At the PBEsol on HSE06 geometries level, vanadium substituting for hafnium in hafnium(IV) silicate in I4₁/amd (charge 0, spin 1/2, about D2d symmetry, nucleus: O with 1 Si at 1.63 Å, 1 Hf at 2.11 Å and 1 V at 2.17 Å, 2.17 Å from the atom with the most spin, mean of 4 alike) shows an isotropic ¹⁷O hyperfine coupling a of 3.67 MHz, an axial ¹⁷O hyperfine coupling b (A∥ = a + 2b) of 2.84 MHz, a quadrupole coupling eQVzz/h of ¹⁷O of 3.75 MHz and a net spin on the atom (in its Voronoi cell) of -0.017 electrons. According to HSE06, H_i in a-In-Ga-Sn-O (In:Ga:Sn = 4:1:1) (N = 155 atoms, sample 6, E_F − E_CBM = 0, with respect to ½H₂) (remark: a learned potential made the glass; not checked against measurements) has a formation energy at the most stable site (charge +1) of -1.69 eV and a formation energy at the most stable site (charge -1, counting only the hydride at -1) of 1.14 eV. According to optB88-vdW on rev-vdW-DF2 geometries, an ordered monolayer of the carboxylic acid C5H10O2 (R-COOH → RCOO* + H*, R = butyl, H* on a surface anion) on bare α-Al2O3(1-102) (remark: not checked against measurements; a small difference, which magnifies errors) has a reaction energy per added molecule (on going from 2.74 to 4.11 per nm², negative if favourable) of -3.6 eV. At the binary-encounter-Bethe (BEB) theory on Hartree-Fock orbitals with an ωB97M-V threshold level, gaseous SnH(NH2)2 (name: diamidohydridotin) (remark: this method missed its lab check) shows a peak total electron-impact ionization cross section of 9.56 Å². At the r2SCAN+rVV10 level, the band of the O-H stretch of weakly hydrogen-bonded OH bonded to three La (one mode per cell) at the reacting site after the step O-H* + SiMe3(NMe2) → O-SiMe3* + HNMe2 on hydroxylated hexagonal La₂O₃(0001) surface with 10.0 OH/nm² (1.2 nm² surface cell) (remark: such values missed their lab check in r2SCAN+rVV10; one of several forms of this termination; the product may have lower forms; rough for a hydrogen-bonded group) shows an anharmonic wavenumber (Morse estimate) of 3597 cm-1. According to r2SCAN, platinum dialuminide in Fm3̄m (CaF2-type, uniaxial tensile stress along [111] superimposed on a fixed hydrostatic pressure of 4 GPa, other stresses relaxed, stress and strain measured from the pressurized state) (remark: not checked against measurements; an upper bound; only a few wavevectors were tested) has a true stress at the first instability (an elastic one) of 12.8 GPa and an engineering tensile strain at the first instability of 12.5 %. According to LDA on PBEsol geometries, Ag randomly substituted for Mo in molybdenum in Im3̄m (defect-to-lattice-site ratio 3.0:100) has a density of states at the Fermi level of 0.59 states/(eV atom). At the HSE06-D3(BJ)//r2SCAN+rVV10 level, the reaction Al(CH3)2* + H* → AlCH3* + CH4(g) (elimination from an adsorbed fragment; the group's CH3 leaves with the other site's H) at two bonded surface atoms (Ga-H and N-Al(CH3)2) on otherwise clean GaN(10-10) (1.32 nm² cell) (remark: not checked against measurements; the initial surface has a lower form; the surface rearranged as it relaxed) shows a reaction energy (to the separated products) of 1.11 eV and a reaction energy (to the adsorbed products, before desorption) of 0.80 eV.